crystal, symmetry, case, method, remark, result
orthorhombic Hf2PdSi2 (100), Immm, 3.8 Å thin film, DFT-LDA, doubtful, work function 4.00 eV
orthorhombic ZnInAlO4, Cmcm, "neutral In-on-Zn antisite (In_{Zn}), 28-atom simulation cell", BLYP, -, calculated widest gap near the Fermi level 1.564 eV; calculated gap between filled and empty levels 0.000 eV
tetragonal TaCoAl5, P4/mmm, -, r2SCAN meta-GGA, -, lattice constant a 4.041 Å; lattice constant c 6.491 Å
VMo3Ga2C2, P3m1, "neutral C-on-Ga antisite (next to 6 Ga and 6 Mo), 32-atom cell", OFR2, -, density of states within about 0.4 eV of the Fermi level 0.575 states/eV per atom
tetragonal MnFeAl (101), P4/nmm, 10.7 Å thin film, MVS, -, magnetic moment 1.87 μB/atom
tetragonal Sc2Se, I4/mmm, -, vdW-DF-cx, -, density of states within about 0.4 eV of the Fermi level 0.838 states/eV per atom
FePtNi2, P4/mmm, "neutral Pt vacancy, 32-atom cell, from the pure elements", r²SCAN+rVV10, doubtful: it includes the strain energy of another functional's geometry, formation energy 2.79 eV
rhombohedral Ti5In2N3, R-3m, "Ga incorporated on the In sublattice (Ga_{In}), site fraction 1/8", r2SCAN meta-GGA, -, density of states within about 0.4 eV of the Fermi level 0.499 states/eV per atom